Calculated properties

Within r2SCAN, niobium impurity on a silicon site at a pure-edge Lomer dislocation in cubic silicon (Si) [Fd-3m] (Burgers vector 1/2⟨110⟩, line along ⟨110⟩, glide plane (001), core structure: 5/7 ring, one defect per 15.4 Å of line) (remark: the crystal between the cell's cores is strongly sheared) is found to have a distance from Nb to its nearest atom (in the bulk, charge 0) of 2.51 Å, a Löwdin charge of Nb (in the bulk, charge 0) of 0.60 e, a Hirshfeld moment of Nb (in the bulk, charge 0) of 0.73 μB and a relaxation volume (in the bulk, charge 0) of 10.0 Å³.